Computed values

According to HSE06, BiCl2CuS (Cmcm, orthorhombic) has an electronic part of the relative permittivity (εel) of 6.58, a refractive index of 2.56, a linear birefringence of 0.297, a normal-incidence reflectivity from ε∞ of 0.193 and an electronic polarizability volume of 17.0 Å³ per formula unit. According to HSE06, FeNiO12V4 (C2, monoclinic) has an electronic part of the relative permittivity (εel) of 4.20, a refractive index of 2.05, a linear birefringence of 0.056, a normal-incidence reflectivity from ε∞ of 0.118 and an electronic polarizability volume of 29.6 Å³ per formula unit. According to HSE06, Fe4La3O12Y (Pm, monoclinic) has an electronic part of the relative permittivity (εel) of 5.18, a refractive index of 2.28, a linear birefringence of 0.027, a normal-incidence reflectivity from ε∞ of 0.152 and an electronic polarizability volume of 33.4 Å³ per formula unit. According to HSE06, BaN8SrV4 (P-31m, trigonal) has an electronic part of the relative permittivity (εel) of 7.10, a refractive index of 2.66, a linear birefringence of 0.578, a normal-incidence reflectivity from ε∞ of 0.206 and an electronic polarizability volume of 33.1 Å³ per formula unit. At the r²SCAN level, O12SnV4 (C2, monoclinic) shows an electronic part of the relative permittivity (εel) of 3.78, an ionic dielectric constant of 4.51, a refractive index of 1.94, a linear birefringence of 0.226, a normal-incidence reflectivity from ε∞ of 0.103 and an electronic polarizability volume of 28.8 Å³ per formula unit. According to HSE06, BaMg2O8V2 (R-3, rhombohedral) has an electronic part of the relative permittivity (εel) of 3.41, a refractive index of 1.85, a linear birefringence of 0.000, a normal-incidence reflectivity from ε∞ of 0.088 and an electronic polarizability volume of 17.7 Å³ per formula unit. According to HSE06, BaPaO3 (Pm-3m) has an electronic part of the relative permittivity (εel) of 4.26, a refractive index of 2.06, a linear birefringence of 0.000, a normal-incidence reflectivity from ε∞ of 0.121 and an electronic polarizability volume of 11.3 Å³ per formula unit. At the r2SCAN and r2SCAN+rVV10 level, CdZn4Te4Se (Imm2) shows an electronic part of the relative permittivity (εel) of 7.56, an ionic dielectric constant of 2.75, a refractive index of 2.75, a linear birefringence of 0.017, a normal-incidence reflectivity from ε∞ of 0.218 and an electronic polarizability volume of 46.0 Å³ per formula unit.